{"formula": "monoclinic As1 Co2 O6", "sg": "C2/m", "xc": "r²SCAN", "theoretical least direct gap [eV]": 0.49}
{"formula": "half-Heusler MgPdSb", "sg": "F-43m", "xc": "GGA-PBE", "net moment [μB per atom]": 0.00}
{"formula": "cubic double perovskite Cs₂AgFeBr₆", "xc": "r2SCAN+U", "volume [Å³ per atom]": 31.7}
{"formula": "rhombohedral Ba3 Ge15 Si8", "sg": "R3c", "xc": "r²SCAN", "energy of formation [eV per atom]": -0.10}
{"formula": "rhombohedral Al11 Ca2 Pd6", "sg": "R3̄m", "xc": "r²SCAN", "energy of formation [eV per atom]": -0.68}
{"formula": "LiBF4", "sg": "P-42m", "xc": "r2SCAN+rVV10", "bulk modulus [GPa]": 23}
{"formula": "SnVO(PO4)", "sg": "P-1", "xc": "r2SCAN+U", "energy of formation [eV per atom]": -2.30}
{"formula": "BaLa2Th2O8", "sg": "R-3m", "xc": "r²SCAN", "energy of formation [eV per atom]": -3.77}
{"formula": "orthorhombic nitrosyl chloride", "sg": "Pnma", "xc": "HSE", "theoretical band gap [eV]": 3.23}
{"formula": "cubic Be4 Co1 Re1", "sg": "F4̄3m", "xc": "r²SCAN", "largest atomic moment [μB]": 1.63, "magnetisation [T]": 0.47, "size of the spin polarisation at Fermi level [%]": 22, "lead of parallel spins over the best other order [meV per magnetic atom]": 46}
{"formula": "monoclinic Fe2 Ni1 O6 Tc1", "sg": "Pc", "xc": "r2SCAN+U", "energy of formation [eV per atom]": -1.58}
{"formula": "orthorhombic As1 Ca2 Ge1 Pd4", "sg": "Pmn2₁", "xc": "GGA-PBEsol", "net moment [μB per atom]": 0.00}
{"formula": "orthorhombic Pd1 Pt1 S2", "sg": "Pmmm", "xc": "HSEsol", "theoretical least direct gap [eV]": 1.28, "theoretical band gap with spin-orbit coupling [eV]": 0.98, "density [g/cm³]": 8.33, "energy above competing phases [meV/atom]": 1}
{"formula": "BaAcCu2O5", "sg": "P4/mmm", "xc": "r²SCAN", "energy of formation [eV per atom]": -2.06}
{"formula": "enargite-type copper thiophosphate", "xc": "an optimally tuned hybrid (PBE-based, with a spin-orbit correction)", "theoretical excess of the least direct gap over the band gap, by the optimally tuned hybrid [eV]": 0.12}
{"formula": "tetragonal Mo2 P1 V1", "sg": "P4₂/mmc", "xc": "r²SCAN", "net moment [μB per atom]": 0.00}
{"formula": "Na3CrP2", "sg": "Ibam", "xc": "r2SCAN+rVV10", "energy of formation [eV per atom]": -0.46}
{"formula": "monoclinic B2 Ni2 Tm1", "sg": "C2/c", "xc": "GGA-PBE", "density [g/cm³]": 8.41, "energy above competing phases [meV/atom]": 158, "states at Fermi level [per eV per atom]": 0.44}
{"formula": "SrMn2P2", "sg": "P-3m1", "xc": "GGA-PBE", "density [g/cm³]": 4.35, "energy above competing phases [meV/atom]": 92, "cohesive energy [eV/atom]": 3.96, "states at Fermi level [per eV per atom]": 0.49}
{"formula": "orthorhombic Co1 Si2 Tb1", "sg": "Cmcm", "xc": "GGA-PBE", "bulk modulus [GPa]": 126}
{"formula": "tetragonal Hg1 In2 Si1 Te4", "sg": "I4̄2m", "xc": "r2SCAN+rVV10", "net moment [μB per atom]": 0.00}
{"formula": "rhombohedral Be3 Ge4 Sc4", "sg": "R3m", "xc": "r²SCAN", "volume [Å³ per atom]": 16.5}
{"formula": "O3-sodium titanium disulfide", "xc": "r²SCAN", "shear modulus [GPa]": 43, "Young's modulus [GPa]": 106}
{"formula": "monoclinic Co1 Mn3 O4", "sg": "Pm", "xc": "r2SCAN+U", "theoretical band gap [eV]": 0.71}